Simulation summary

gas-phase dissociative electron attachment e⁻ + SiMe2(OSiH3) → SiMe2⁻ + SiH3O by ωB97M-V//ωB97X-D3(BJ) (remark: not checked against measurements) -> minimum energy thermochemically required for the reaction at 0 K 4.07 eV
gas-phase dissociative ionization e⁻ + TeMeCl → TeCl + CH3⁺ + 2 e⁻ by CCSD(T)//ωB97X-D3(BJ) (remark: not checked against measurements) -> minimum energy thermochemically required for the reaction at 0 K 12.02 eV
gas-phase ion-pair formation e⁻ + WO2(OEt)2 → WO(OEt)2⁺ + O⁻ + e⁻ by PBE0-D3(BJ)//ωB97X-D3(BJ) (remark: not checked against measurements) -> minimum energy thermochemically required for the reaction at 0 K 12.51 eV
gas-phase reaction e + ZnCl(NSi$_{2}$H$_{6}$) → Zn(NSi$_{2}$H$_{6}$) + Cl⁺ + 2e by PBE0-D3(BJ)//ωB97X-D3(BJ) (remark: not checked against measurements) -> minimum energy thermochemically required for the reaction at 0 K 17.43 eV
WF$_{2}$(NH$_{2}$)⁺ + F + 2e⁻ channel in electron ionization of gaseous WF$_{3}$(NH$_{2}$) by ωB97M-V//ωB97X-D3(BJ) (remark: not checked against measurements; a ground state's spin is unsure) -> minimum energy thermochemically required for the reaction at 0 K 13.04 eV
the gas-phase ion-pair formation e⁻ + BMe(PH3) → B(PH3)⁺ + CH3⁻ + e⁻ by r2SCAN-D4//ωB97X-D3(BJ) (remark: not checked against measurements; a ground state's spin is unsure) -> minimum energy thermochemically required for the reaction at 0 K 11.12 eV
the gas-phase dissociative ionization e⁻ + Ru(allyl)Cl(CO)3 → Ru(allyl)(CO)3⁺ + Cl + 2 e⁻ by B2GP-PLYP-D3(BJ)//ωB97X-D3(BJ) (remark: not checked against measurements) -> minimum energy thermochemically required for the reaction at 0 K 10.32 eV
gas-phase reaction e + ScBr$_{3}$ → ScBr$_{2}$ + Br⁺ + 2e by r2SCAN-D4//ωB97X-D3(BJ) (remark: not checked against measurements) -> minimum energy thermochemically required for the reaction at 0 K 16.40 eV
the gas-phase dissociative ionization e⁻ + SiH2(OtBu) → SiH(OtBu)⁺ + H + 2 e⁻ by B2GP-PLYP-D3(BJ)//ωB97X-D3(BJ) (remark: not checked against measurements) -> minimum energy thermochemically required for the reaction at 0 K 10.22 eV
gas-phase dissociative ionization e⁻ + ZnEt(OtBu) → ZnEt⁺ + OtBu + 2 e⁻ by PBE0-D3(BJ)//ωB97X-D3(BJ) (remark: not checked against measurements) -> minimum energy thermochemically required for the reaction at 0 K 10.58 eV
electron-attachment-induced cleavage of vapor-phase SeF$_{5}$ into neutral SeF$_{4}$ and the atomic fluorine anion by B2GP-PLYP-D3(BJ)//ωB97X-D3(BJ) (remark: not checked against measurements) -> minimum energy thermochemically required for the reaction at 0 K -2.20 eV
gas-phase dissociative electron attachment e⁻ + AlH2(hmds) → AlH2 + hmds⁻, hmds: bis(trimethylsilyl)amido by B2GP-PLYP-D3(BJ)//ωB97X-D3(BJ) (remark: not checked against measurements) -> minimum energy thermochemically required for the reaction at 0 K 2.23 eV
gas-phase dissociative electron attachment e⁻ + SiH3(tBu) → SiH3 + tBu⁻ by B2GP-PLYP-D3(BJ)//ωB97X-D3(BJ) (remark: not checked against measurements) -> minimum energy thermochemically required for the reaction at 0 K 3.43 eV
gas-phase dissociative electron attachment e⁻ + SiF3(OiPr) → SiF3⁻ + OiPr by ωB97M-V//ωB97X-D3(BJ) (remark: not checked against measurements) -> minimum energy thermochemically required for the reaction at 0 K 2.95 eV
gas-phase reaction e + WO$_{2}$Br → WO$_{2}$ + Br⁺ + 2e by CCSD(T)//ωB97X-D3(BJ) (remark: not checked against measurements; some of this molecule's thresholds have a large triples correction) -> minimum energy thermochemically required for the reaction at 0 K 15.79 eV
the gas-phase dissociative ionization e⁻ + TaF → Ta⁺ + F + 2 e⁻ by r2SCAN-D4//ωB97X-D3(BJ) (remark: not checked against measurements; an atom's spin-orbit lowering may be too small) -> minimum energy thermochemically required for the reaction at 0 K 13.27 eV
gas-phase dissociative electron attachment e⁻ + ZnEt(OEt) → Zn(OEt) + C2H5⁻ by r2SCAN-D4//ωB97X-D3(BJ) (remark: not checked against measurements) -> minimum energy thermochemically required for the reaction at 0 K 3.16 eV
gas-phase dissociative ionization e⁻ + GeCl2(NHMe2) → GeCl2 + HNMe2⁺ + 2 e⁻ by ωB97M-V//ωB97X-D3(BJ) (remark: not checked against measurements) -> minimum energy thermochemically required for the reaction at 0 K 9.33 eV
SiFBr$_{2}$⁺ + H + 2e⁻ channel in electron ionization of gaseous SiHFBr$_{2}$ by ωB97M-V//ωB97X-D3(BJ) (remark: not checked against measurements) -> minimum energy thermochemically required for the reaction at 0 K 11.74 eV
gas-phase dissociative ionization e⁻ + ReO2(OMe) → ReO(OMe)⁺ + O + 2 e⁻ by PBE0-D3(BJ)//ωB97X-D3(BJ) (remark: not checked against measurements) -> minimum energy thermochemically required for the reaction at 0 K 14.76 eV
gas-phase ion-pair formation e⁻ + ZrMeF2 → ZrMeF⁺ + F⁻ + e⁻ by CCSD(T)//ωB97X-D3(BJ) (remark: not checked against measurements) -> minimum energy thermochemically required for the reaction at 0 K 10.33 eV
gas-phase reaction e + SiF$_{2}$Cl → SiFCl + F⁺ + 2e by CCSD(T)//ωB97X-D3(BJ) (remark: not checked against measurements) -> minimum energy thermochemically required for the reaction at 0 K 21.91 eV
gas-phase dissociative ionization e⁻ + n-C3F7 → C3F6 + F⁺ + 2 e⁻, parent molecule: heptafluoropropyl radical by PBE0-D3(BJ)//ωB97X-D3(BJ) (remark: not checked against measurements) -> minimum energy thermochemically required for the reaction at 0 K 19.98 eV
electron-induced dipolar dissociation of gaseous HNO into H⁻ and NO⁺ by ωB97M-V//ωB97X-D3(BJ) (remark: not checked against measurements) -> minimum energy thermochemically required for the reaction at 0 K 10.57 eV
HfOCl⁺ + Cl + 2e⁻ channel in electron ionization of gaseous HfOCl$_{2}$ by ωB97M-V//ωB97X-D3(BJ) (remark: not checked against measurements) -> minimum energy thermochemically required for the reaction at 0 K 12.67 eV
dissociative ionization of gaseous AcOH to CH$_{3}$CO⁺ + OH + 2e⁻ by electron impact, parent molecule: acetic acid by B2GP-PLYP-D3(BJ)//ωB97X-D3(BJ) (remark: this method's mean absolute error is over its lab check's limit) -> minimum energy thermochemically required for the reaction at 0 K 11.49 eV
gas-phase ion-pair formation e⁻ + Al(nPr)Cl2 → AlCl2⁻ + nPr⁺ (rearranged) + e⁻ by ωB97M-V//ωB97X-D3(BJ) (remark: not checked against measurements) -> minimum energy thermochemically required for the reaction at 0 K 8.12 eV
gas-phase dissociative electron attachment e⁻ + OEt → HCHO + CH3⁻, parent molecule: ethoxyl radical by PBE0-D3(BJ)//ωB97X-D3(BJ) (remark: not checked against measurements; a structure keeps a stray imaginary mode) -> minimum energy thermochemically required for the reaction at 0 K 0.83 eV
HfCl$_{3}$⁺ + F + 2e⁻ channel in electron ionization of gaseous HfFCl$_{3}$ by r2SCAN-D4//ωB97X-D3(BJ) (remark: not checked against measurements) -> minimum energy thermochemically required for the reaction at 0 K 14.64 eV
gas-phase dissociative ionization e⁻ + Ru(Me-amd)2(CO)2 → Ru(Me-amd)(CO)2 + Me-amd⁺ (rearranged) + 2 e⁻, Me-amd: N,N'-dimethylacetamidinato by r2SCAN-D4//ωB97X-D3(BJ) (remark: not checked against measurements) -> minimum energy thermochemically required for the reaction at 0 K 11.26 eV
the gas-phase dissociative ionization e⁻ + ZrCl4(NMe3) → ZrCl3(NMe3)⁺ + Cl + 2 e⁻ by B2GP-PLYP-D3(BJ)//ωB97X-D3(BJ) (remark: not checked against measurements) -> minimum energy thermochemically required for the reaction at 0 K 10.43 eV
gas-phase dissociative ionization e⁻ + AsCl2(NHMe) → AsCl(NHMe) + Cl⁺ + 2 e⁻ by r2SCAN-D4//ωB97X-D3(BJ) (remark: not checked against measurements) -> minimum energy thermochemically required for the reaction at 0 K 16.36 eV